Simulation summary

$\mathrm{Al_{Zr}}$-$\mathrm{Ti_{Hf}}$ in ordered Hf$_{0.5}$Zr$_{0.5}$O$_{2}$ (Pc, monoclinic) (ordered phase of the alloy, minimum-energy defect configuration at each q) was studied in HSE06 (remark: the supercell may bias an open shell's anisotropy; a doubtful electronic state; its two charges lie on unlike sites or axes; not checked against measurements), where its (-1/-2) charge transition level above the VBM at +1.5% hydrostatic volume change equals 3.906 eV, its (-1/-2) charge transition level above the VBM at -2% biaxial strain in the (001) plane equals 4.076 eV, its (-1/-2) charge transition level above the VBM at +2% biaxial strain in the (001) plane equals 3.884 eV, its CTL (-1/-2) referenced to the valence band edge at -1% strain, uniaxial loading along [100] equals 3.960 eV and its CTL (-1/-2) referenced to the valence band edge at +1% strain, uniaxial loading along [100] equals 3.999 eV.
H at the Σ9 (114)[1-10] symmetric tilt grain boundary in fcc Rh (interstitial, 3.26 solute atoms per nm²) was studied in LAK + Landauer transport (remark: the same calculation in r2SCAN missed its lab check on pure metals' clean boundaries; may not be converged; the boundary changed form in its last relaxation), where its change in specific resistance relative to the clean grain boundary equals 0.028 fΩ m², its AR equals 0.428 fΩ m², its mean electron reflection probability equals 50.5 % and its ballistic Landauer conductance per unit area equals 1.182 ×10¹⁵ S/m².
Within PBEsol, the band of the O-H stretch of weakly hydrogen-bonded OH bonded to Si (the lower in wavenumber of 2 such; one mode per cell) at the reacting site before the step O-H* + Si(nPr)Cl3 → O-SiCl3* + C3H8 on α-cristobalite SiO2(101) with 4.9 single silanols per nm² (1.6 nm² cell) (remark: not checked against measurements; rough, from few k-points) is found to have an absolute IR intensity A per cell (E ∥ surface, both directions summed) of 540 km/mol.
The band of the O-H stretch of OH bonded to Ga (the higher in wavenumber of 2 such; one mode per cell) at the reacting site after the step O-GaMe2* + H2O → O-GaMe(OH)* + CH4 (earlier: GaMe3 binds at O-H and loses Me as CH4) on a-InGaZnO$_{4}$ with 6.9 surface OH sites per nm² (in-plane cell area of 1.2 nm²) was studied in PBEsol (remark: not checked against measurements; one small patch, and a learned potential made the glass; the product may have lower forms; rough, from few k-points), where its absolute IR intensity A per cell (E ∥ surface, both directions summed) equals 47 km/mol.
a TiO$_{2}$/SnO$_{2}$ superlattice (anatase structure, (100) orientation) (2 and 1 cation planes in turn, stress-free, space group Imma, the ideal anatase cell's axes) was studied in LDA (remark: the same calculation in r2SCAN+rVV10 missed its lab check), where its ω$_{soft}$ (E ∥ a) equals 160 cm⁻¹, its soft-mode frequency (E ∥ b) equals 80 cm⁻¹, its frequency of the soft mode polarized along c equals 318 cm⁻¹, its soft-mode fraction of the ionic dielectric tensor component ε$_{ion}$,aa equals 0.11, its soft-mode fraction of the ionic dielectric constant along b equals 0.11 and its fraction of the c-axis ionic permittivity due to the soft mode equals 0.45.
An O atom (bonded to H and C) of intact adsorbed hexafluoroacetylacetone (enol) on clean GaAs(110) slab (adsorbed at an areal density of 0.74/nm²) was studied in PBEsol ΔSCF on r2SCAN+rVV10 geometries (remark: not checked against measurements), where its ΔBE of O 1s with respect to O bonded to H and C in isolated gas-phase hexafluoroacetylacetone equals -3.10 eV.
Within rev-vdW-DF2, the reaction Ru(C2H5)Cp(CO)2* → Ru(C2H5)(CO)2* + (Cp)* on Ru(0001) precovered with 3.8 NH per nm² (in-plane cell area 1.59 nm²) (remark: this method missed its lab check on clean surfaces' barriers; DFT didn't follow the whole path; the clean surface's value is doubtful; it binds differently on the clean surface) is found to have a difference in gas-referenced transition-state energy between the covered and clean surfaces (covered − clean) of 0.51 eV.
a substitutional fluorine impurity (F_O) in an amorphous oxide of Ga and Zn in the atomic ratio 5:1 (O site originally coordinated by two Ga (1.81, 1.92 Å) and one Zn (2.02 Å), Fermi level at the CBM, referenced to ½F$_{2}$ and ½O$_{2}$) was studied in HISS (remark: a learned potential made the glass; not checked against measurements; one site in one model; the ion has left its site, so it's more like an interstitial near a neutral vacancy), where its formation energy in charge state -1 equals 0.30 eV.
An O atom (bonded to 2 In and 1 Ga at 1.85 to 2.09 Å) in amorphous indium-gallium oxide (2:1 In:Ga) (defect-free, melt-quenched sample 8) was studied in r2SCAN (remark: such values missed their lab check; a learned potential made the glass), where its electric quadrupole coupling constant C_Q of the O-17 nucleus equals 5.34 MHz and its quadrupolar asymmetry equals 0.10.
The reaction SiH2Cl* → SiH2* + Cl* (decomposition of an adsorbed fragment; the group's Cl moves to a surface Si atom that is three or more bonds from its site, and its Si atom bonds to a surface Si atom that is two bonds from its site) at the two atoms of one dimer (Si-SiH2Cl and Si-Cl) on otherwise clean Si(001)-2×1 with one Ge atom in the nearest like top site not bonded to the site (A = 2.36 nm² per surface cell) was studied in HSE06-D3(BJ)//r2SCAN+rVV10 (remark: not checked against measurements; the reference surface relaxed to a lower form), where its reaction energy for forming the product at the most favourable site found equals -0.73 eV.
Within HSE06 on r2SCAN geometries, interstitially incorporated La in amorphous In$_{2}$O$_{3}$ (Fermi level at the middle of the band gap) (remark: not checked against measurements; a learned potential made the glass) is found to have a stable charge state q of 3 e.
Within HSE06, $\mathrm{Se_{Si}}$-$\mathrm{H_{i}}$ in Si (charge 0, spin 1/2, about C3v symmetry, nucleus: Si with 4 Si at 2.35 to 2.36 Å, 3.86 Å from the atom with the most spin, mean of 3 alike) (remark: the cell is far too small for this state; the isotropic part lacks core polarization) is found to have a ²⁹Si principal hyperfine coupling constant (smallest in magnitude) of -19.9 MHz, a median-magnitude eigenvalue of A(²⁹Si) of -20.2 MHz and a silicon-29 hyperfine interaction along the principal axis of strongest coupling of -22.0 MHz.
Within r2SCAN, hexagonal ZnO (P63mc) in which As substitutes for 1.39% of the Zn (dopant concentration 5.9×10²⁰ cm⁻³) (dopants neutral and periodically arranged, cell fixed at undoped r2SCAN, Wyckoff site symmetry m, no SOC) (remark: not checked against measurements; another form is close in energy, and other methods may prefer it) is found to have a shift of the valence band maximum on doping, referenced to the host atomic cores of 0.004 eV, an unfolded spectral weight of the valence band maximum of 91 %, a projection of the VBM state onto As of 0.1 %, a dopant-induced CB edge shift (host-core reference) of 0.154 eV, a spectral weight retained by the conduction band edge of 84 % and an As share of the CB edge of 4.3 %.
Within r2SCAN with HSE06 band edges, $\mathrm{Mn_{Mg}}$ in ordered Mg$_{0.5}$Zn$_{0.5}$O (Pmc2$_{1}$, orthorhombic) (atomically ordered alloy, each species in equilibrium with its pure elemental phase) (remark: not checked against measurements) is found to have a defect formation enthalpy with the Fermi energy at midgap of 1.83 eV and a thermodynamically stable charge state at E$_{F}$ = E$_{VBM}$ + E$_{g}$/2 of 1 e.
Within HSE06 ΔSCF on r2SCAN+rVV10 geometries, an N atom (bonded to 2 C and Si, and to Zr of the surface; one of 2 alike) of intact adsorbed SiH(NMe2)3 on surface-hydroxylated m-ZrO$_{2}$(-111) (4.5 OH_br/nm²) (adsorbed at an areal density of 0.75/nm²) (remark: not checked against measurements; a bond of the surface opens) is found to have a N 1s core-level shift (CLS) referenced to N with 2 C and one Si as bonded neighbors in the free tris(dimethylamino)silane (3DMAS) molecule of 0.20 eV.
Within HSE06, $\mathrm{Mo_{Si}}$ in 4H-SiC (4H polytype, charge +1, spin 1/2, on the quasi-cubic site of Si, about Cs symmetry, nucleus: C with 3 Si at 1.88 to 1.91 Å and 1 Mo at 1.98 Å, 1.98 Å from the atom with the most spin, mean of 2 alike) is found to have an isotropic HFCC for ¹³C of -13.6 MHz, an anisotropic ¹³C HFC A$_{aniso}$ (A∥ = A$_{iso}$ + 2A_aniso) of 2.08 MHz, an integrated spin magnetization in the atom's Voronoi volume of 0.016 electrons, a site-projected net spin of s character (PAW sphere) of -0.002 electrons and a p-projected spin magnetization within the atom's PAW sphere of -0.007 electrons.
Within B2GP-PLYP-D3(BJ)//ωB97X-D3(BJ), the gas-phase dissociation BCpMe2 → BCpMe + CH3 (remark: not checked against measurements) is found to have a bond cleavage energy at 0 K of 4.09 eV.
$\mathrm{B_{Ga}}$-$\mathrm{Li_{Ga}}$ in GaN (charge -2, atom: Li with 4 N at 2.01 to 2.14 Å, part of the defect) was studied in HSE06 ΔSCF on r2SCAN geometries (remark: such values missed their lab check, which had only other elements), where its Li 1s core-level binding energy shift relative to substitutional Li on the Ga site in charge state -2 equals 0.27 eV.
Within r2SCAN, interstitially incorporated La in amorphous Pd$_{80}$Si$_{20}$ (largest-void insertion with ionic relaxation, mean of the per-site values) (remark: not checked against measurements; a learned potential made the glass; other atoms move most in some hops) is found to have an E$_{sol}$(TS) of the lowest-barrier hop, ref. bulk La of -0.91 eV.
$\mathrm{Ga_{Mg}}$-$\mathrm{Ga_{Mg}}$ in MgO (charge +1, spin 1/2, about C2v symmetry, nucleus: O with 1 Ga at 2.04 Å and 5 Mg at 2.11 to 2.19 Å, 4.74 Å from the atom with the most spin, mean of 2 alike) was studied in r2SCAN on HSE06 geometries (remark: this charge is never the stable one), where its ¹⁷O C$_{Q}$ equals -2.48 MHz and its integrated spin magnetization in the atom's Voronoi volume equals 0.005 electrons.
Within optB88-vdW//rev-vdW-DF2, the surface reaction Ni(PF$_{3}$)$_{3}$_ads → Ni(PF$_{3}$)$_{2}$_ads + PF$_{3}$_ads on Ni$_{2}$Al$_{3}$(10-11), Al termination (remark: the same calculation in rev-vdW-DF2 missed its lab check; no saddle was found on the path) is found to have a barrier along the proposed path, relative to the adsorbed reactant of 0.05 eV.
Within ωB97M-V with measured sublimation enthalpies, the reaction MoOCl4(g) + 2 Al(CH3)3(g) → Mo(s) + 2 Al(CH3)Cl2(g) + CO(g) + 3 CH4(g) (remark: this method missed its lab check) is found to have a Δ$_{r}$H(298 K) of -5.85 eV.
Within finite-field PBEsol, those unreacted Si-H bonds that were held in place (14 per cell) around the step Cl* + H* → HCl(g) (with both atoms from the first of two neighbouring top atoms that aren't dimerised (SiH-Cl and SiH-H); each site atom also has an outer H) on otherwise H-covered Ge(001)-2×1, with its top layer of Si (2.6 nm² cell) (remark: not checked against measurements; the product may have lower forms; each bond is taken as a local mode) is found to have a total IR intensity of their stretching modes after the reaction step (electric field normal to the surface) of 206 km/mol.
Within BEEF-vdW on rev-vdW-DF2 geometries, an ordered monolayer of the phosphonic acid C4H11O3P (R-PO(OH)2 → RPO3H* + ½ H2, R = butyl) on unmodified RuAl (110) surface (3.19 molecules/nm², 2 per cell) (remark: not checked against measurements; r2SCAN+rVV10's magnetism here may be an artefact) is found to have a SAM formation energy per molecule vs the unfunctionalized surface and gas-phase precursor (negative if exothermic) of -1.81 eV and a work function of the surface without the monolayer of 4.91 eV.
Within HSE06 ΔSCF on r2SCAN+rVV10 geometries, a C atom (in C5H16NSi2; bonded to 3 H and Si; one of 5 alike) of reacted SiMe3(NHSiMe3) (split into C5H16NSi2 (on Al and N) and CH3 (on Al)) on clean AlN(10-10) slab (adsorbed at an areal density of 0.59/nm²) (remark: its lab check passed, but had no case like this; other products may be lower) is found to have a C 1s BE (vs. E$_{vac}$ of the adsorbate-free surface, one-point calibration to experiment) of 289.14 eV.
Within r2SCAN+rVV10, a bilayer of H-MoSeTe (Te-Mo-Se from the bottom) on H-MoSeTe (Se-Mo-Te from the bottom) in AbA BcB stacking (stacking listed bottom to top, anions in uppercase) (remark: not checked against measurements) is found to have a VBM at K relative to the vacuum level above of -5.753 eV, a contribution of layer 1 from the bottom to the valence band maximum of 1 %, a contribution of layer 2 from the bottom to the valence band maximum of 99 %, an E$_{CBM}$ at wave vector 0.58 × ΓK w.r.t. the vacuum above the top surface of -4.423 eV, a contribution of layer 1 from the bottom to the conduction band minimum of 58 % and a contribution of layer 2 from the bottom to the conduction band minimum of 42 %.
Within r2SCAN+rVV10, the ligand transfer F* + HBr → Br* + HF, which hands Br to a top Ca atom (originally bonded to 7 F) on CaF$_{2}$ (111) surface (surface area of 1.52 nm² per cell) (remark: this method missed its lab check on barriers; a barrierless path may exist; a higher saddle may lie on the way; the saddle covers only a later part of the step; the saddle covers only part of the step) is found to have a reverse barrier height referenced to the adsorbed products of 0.30 eV.
Within transition-state theory on RPBE//r2SCAN+rVV10, the reaction O-H* + InMe3 → O-InMe2* + CH4 (first ligand exchange) on hydroxylated α-phase Al$_{2}$O$_{3}$(0001) at 5.1 terminal plus 5.1 bridging OH per nm² (in-plane supercell area of 1.37 nm²) (remark: r2SCAN+rVV10 missed its lab check on barriers) is found to have a decadic logarithm of the rate of passage over the barrier (s⁻¹ per empty site) starting from gas at 1 Torr and 100 °C of -11.9, a decadic logarithm of the rate of passage over the barrier (s⁻¹ per empty site) starting from gas at 1 Torr and 200 °C of -9.5, a decadic logarithm of the rate of passage over the barrier (s⁻¹ per empty site) starting from gas at 1 Torr and 300 °C of -7.9 and a decadic logarithm of the rate of passage over the barrier (s⁻¹ per empty site) starting from gas at 1 Torr and 400 °C of -6.8.
Within B3LYP-D4/C-PCM with no outer waters, [Y(C$_{2}$O$_{4}$)$_{2}$(H$_{2}$O)$_{4}$]- in aqueous media (dodecahedral, singlet, ligand bound by 4 carboxyl O; ligand, in any protonation state: oxalate) is found to have an O-H bond distance (most positive H) of 0.970 angstrom, an E$_{ZPE}$ of 386.5 kJ/mol and a coordination number of the Y center of 8.
Within r2SCAN, Ge-doped t-Hf$_{0.75}$Zr$_{0.25}$O$_{2}$ (P42/nmc, 3.12% Ge on cation sites) (stress-free, Hf$_{23}$Zr$_{8}$GeO$_{64}$ SQS supercell, one configuration) (remark: not checked against measurements) is found to have a pseudocubic short-axis length of 5.062 angstrom, an intermediate pseudo-cubic cell parameter of 5.062 angstrom and a pseudocubic long-axis length of 5.211 angstrom.
Within TASK, a Si dangling bond with three N back-bonds plus an added S atom near the interface between SiO$_{2}$ and Si$_{3}$N$_{4}$ (6.8 Å into the a-Si$_{3}$N$_{4}$ from interface 1) (remark: one site in one model; a metastable level in HSE06; a lower structure may be missing; the passivant also bonds to other atoms; its rebonding leaves an atom further out short of a bond; the same calculation in HSE06 missed its lab check) is found to have a +1/0 trap level above the valence band edge of amorphous Si$_{3}$N$_{4}$ of 2.11 eV and a 0/-1 trap level above the valence band edge of amorphous Si$_{3}$N$_{4}$ of 1.47 eV.
a 4-atom Nb cluster on β-Si3N4(10-10) with 4.5 NH2 and 4.5 NH per nm² (lowest form found, unreacted with the surface) was studied in rev-vdW-DF2 (remark: the same calculation in r2SCAN+rVV10 missed its lab check; may include a change of the surface itself; rests on an intact structure that is metastable against reacting with the surface), where its detachment energy of one atom to an isolated adatom equals 3.40 eV.